{"formula": "amorphous Ta2O5 with a surface OH density of 4.7 nm⁻²", "case": "O atom (in C6H17HfN2O; bonded to H and Hf; accepting 2 H bonds from O) of the adsorbed product of the step O-Hf(NEtMe)3* + H2O → O-Hf(NEtMe)2(OH)* + HNEtMe (earlier: Hf(NEtMe)4 binds at O-H and loses NEtMe as HNEtMe), coverage 0.79 per nm²", "xc": "PBEsol ΔSCF on r2SCAN+rVV10 geometries", "remark": "not checked against measurements; one small patch, and a learned potential made the glass; the surface is metastable, as it has a lower form; the product may have lower forms", "O 1s chemical shift referenced to the oxygen atom bonded to 2 H in the free H2O molecule [eV]": -3.70}
{"formula": "amorphous In2O3", "case": "O atom (neighbours In at 2.04 Å (which has 4 O), In at 2.07 Å (5 O), In at 2.13 Å (5 O); 2.83 Å from the defect) at an O vacancy (charge +2; the missing O was bonded to 3 In; nearest metals In at 2.3 Å, In at 2.4 Å, In at 3.3 Å, In at 3.4 Å and In at 4.0 Å)", "xc": "HSE06 ΔSCF on r2SCAN geometries", "remark": "not checked against measurements; a learned potential made the glass; includes a lasting rearrangement of the glass; without the cell's charged background, about 0.2 eV higher per unit of positive charge", "O 1s chemical shift in binding energy, referenced to the average of all O sites in the defect-free film [eV]": 0.60}
{"formula": "amorphous Ga-Zn mixed oxide with a molar Ga-to-Zn ratio of 1:1", "case": "O atom (of a hydroxyl; neighbours Zn at 2.05 Å (which has 4 O), Ga at 2.08 Å (5 O), Zn at 2.15 Å (4 O); H at 0.978 Å; 0.98 Å from the defect) at interstitial H (charge +1; as a hydroxyl; nearest metals Zn at 2.4 Å, Ga at 2.4 Å, Zn at 2.4 Å, Ga at 2.6 Å and Zn at 3.0 Å)", "xc": "HSE06 ΔSCF on r2SCAN geometries", "remark": "a learned potential made the glass; without the cell's charged background, about 0.2 eV higher per unit of positive charge", "O 1s chemical shift in binding energy, referenced to the average of all O sites in the defect-free film [eV]": 1.60}
{"formula": "distorted form of the adsorbate-free c-TaN(100) surface", "case": "O atom (bonded to Ru, and to Ta of the surface; one of 4 alike) of intact adsorbed RuO4, coverage 0.65 per nm²", "xc": "RPBE ΔSCF on r2SCAN+rVV10 geometries", "remark": "not checked against measurements; the thin slab distorts; the surface is metastable, as it has a lower form; partly dissociated, with a bond stretched by over 18%; may be in another magnetic state; the slab is probably too thin, so it may be 0.4 eV off; a bond of the surface opens", "BE(O 1s) + Φ(adsorbate-free surface) − BE(O 1s, O bonded to Ru in RuO4 gas) [eV]": -5.84}